mBJ predicts that MgAl2S2Se2 in P1, #1 (remark: doubtful) has a hole mass (harmonic mean over directions) of 2.086 m_e. HSE06 gives a Cu_{W} center in WP2 in Cmc21, #36 (substitution level 1/12) a density of states within about 0.4 eV of the Fermi level of 0.121 states/eV per atom.